Nb4Pt (space group C2/m) was studied in r2SCAN, where its average partial charge on niobium by Bader partitioning equals 0.36 e and its average partial charge on platinum by Bader partitioning equals -1.43 e.